Computed values

Q: What does PBE+D3(BJ) give for a freestanding sheet of TiSnSe4 in P2/m (1-layer-thick film)?
A: The cleavage energy is 0.4 J/m².

Q: What does LDA give for ordered Ta0.5Nb0.5P in Pc?
A: The volume is 15 Å³ per atom.

Q: What does r2SCAN+rVV10 give for a (001) slab of orthorhombic Ti3Sn (thickness t = 9.4 Å) (remark: doubtful: it includes the strain energy of another functional's geometry)?
A: The surface energy is 1.9 J/m².

Task: estimate the rVV10 result for a freestanding sheet of ordered MoS1.5Se0.5 in Pm (2L).
Answer: mean electron effective mass 0.53 electron masses